Q: What does hybrid DFT (HSE06) give for Pt_Zn in hexagonal zinc sulfide (1/18 substitution)?
A: The calculated energy gap between occupied and unoccupied states is 1.294 eV, the total spin magnetic moment of the cell is 2 μ_B and the maximum atom-resolved spin moment is 0.981 μ_B.